| Formula | Symmetry | Theory | Volume [Å³ per atom] |
|---|---|---|---|
| RbCu2AgTeSe | Cm | HSE06 | 33 |